Simulation summary

Crystal & Space group & Method & Remark & Result \\
\hline
monoclinic GeSeS & P21/c & G0W0 with the Bethe-Salpeter equation (from r2SCAN) & estimated for the indirect exciton, with the direct one at 2.97 eV & computed E_g^opt (G0W0+BSE) 2.76 eV \\
triclinic Hf7SiO16 & P1 & G0W0 with the Bethe-Salpeter equation (from r2SCAN) & - & computed E_g^opt (G0W0+BSE) 5.83 eV; computed exciton binding energy included in the optical gap 0.82 eV \\